Simulation summary

SrZrN2 in Imma, No. 74 | PBEsol | cell volume per atom: 14.2 Å³/atom
Y2ScAu2 in P4/mbm, No. 127, (101) face, slab thickness = 11.8 Å | BLYP | electronic DOS in a window of about ±0.2 eV centered on the Fermi energy: 1.298 states/eV per atom
In2Sn7 in P-31m, (10-10) surface, 19.7 Å film | r²SCAN (remark: doubtful: this method may have relaxed the cell to another structure than the given one) | work function: 4.15 eV
Pb4Cd2TeSSe4 in C2 | WC | Pb2CdSSe2–Pb2CdTeSe2 mixing energy (Imm2 endmembers as reference): 0.955 meV/atom
LaCoNi in P-6m2, neutral N interstitial, 24-atom cell | LDA | spin polarization near the Fermi level: -5.06 % | total spin magnetic moment of the cell: 2.12 Bohr magnetons | maximum site-projected spin moment: 0.894 Bohr magnetons
Ru2B3 in P63/mmc, No. 194 | SG4 | electronic DOS in a window of about ±0.4 eV centered on the Fermi energy: 0.210 states/eV per atom
MgZnRhO4 in Imma, No. 74 | GAM | electronic DOS in a window of about ±0.4 eV centered on the Fermi energy: 0.459 states/eV per atom | spin polarization near the Fermi level: -52.57 % | maximum site-projected spin moment: 0.576 Bohr magnetons
antiperovskite Ca3GeN, neutral Ge(N) center, vs. pure elements, 35 atoms/cell | r²SCAN (remark: doubtful) | formation energy: 3.95 eV
Bi2O2Se in C2/c, (100) surface, 4.1 Å film | HISS+SOC | valence band maximum below the vacuum level: 5.44 eV; vs experiment: Bi2O2Se (I4/mmm): ionisation energy 5.1 eV (n-type, valence band level)
AuPd2InSn2 in P-3m1, No. 164, (11-20) face, slab thickness = 4.6 Å | PBEsol | work function: 4.59 eV
delta′-NbN in P63/mmc, Ag substituting for Nb, 1 in 18 | r²SCAN | cell length a: 2.989 angstrom | unit-cell parameter c: 5.555 angstrom | mean dopant-site bond length (CN = 6): 2.357 angstrom | relative variation of the volume per atom: 0.816 %
Ti4TaAl5 in P4/mmm, No. 123 | EAM (force field) (remark: doubtful: it relaxed to a cell whose proportions differ from the given one's by over 8%) | cell volume per atom: 17.5 Å³/atom
SrCu2SiS4 in I-42m, No. 121, (100) face, slab thickness = 9.2 Å | r²SCAN+SOC (remark: doubtful: it includes the strain energy of another functional's geometry) | surface formation energy: 0.44 J/m2
Al4CO4 in Cmc21, No. 36, (010) face, slab thickness = 8.6 Å | HSE06@PBE | calculated electronic band gap: 2.18 eV
InGaAlP3 in Cmc21, No. 36, (110) face, slab thickness = 7.7 Å | r²SCAN+D3(BJ) | calculated electronic band gap: 2.12 eV
Zr4AlN3 in P63/mmc, No. 194, O(N) center (site 1 of 2), 1-in-18 replacement | HSE06 | electronic DOS in a window of about ±0.4 eV centered on the Fermi energy: 0.239 states/eV per atom
FeRhPdZn in F-43m, No. 216, Mn(Fe) center, 1-in-8 replacement | PBEsol+DMFT | maximum dynamically screened moment of a d shell in the paramagnetic state: 3.925 Bohr magnetons | largest unscreened (instantaneous) d-shell local moment: 4.021 Bohr magnetons
Ge3Si3N8 in P3, neutral Ge vacancy (site 1 of 2), 28-atom cell | LAK | total spin magnetic moment of the cell: 4 Bohr magnetons | maximum site-projected spin moment: 0.699 Bohr magnetons
CaNiO3 in I4/mcm, No. 140, (100) face, slab thickness = 10.1 Å | PBEsol (remark: doubtful: the cell isn't fully relaxed) | work function: 5.99 eV
MAX-phase Nb2GaC, (11-20) face, slab thickness = 4.7 Å | PBEsol | surface formation energy: 2.66 J/m2
SnGe13 in Imm2, No. 44, neutral Sn(Ge) center (site 6 of 7), 28-atom supercell | SCAN | electronic DOS in a window of about ±0.4 eV centered on the Fermi energy: 0.035 states/eV per atom
CoPt in R3m, No. 160, (11-20) face, slab thickness = 4.0 Å | r²SCAN | surface formation energy: 2.12 J/m2
LaAu6Si2 in P4/mmm, Ga substituting for Si, 1 in 8 | r²SCAN+rVV10 | electronic DOS in a window of about ±0.4 eV centered on the Fermi energy: 0.325 states/eV per atom
TiCoAl4 in Amm2, No. 38, neutral V(Ti) center, vs. pure elements, 36 atoms/cell | PET-OMat-S (machine-learned potential) | formation energy: 1.56 eV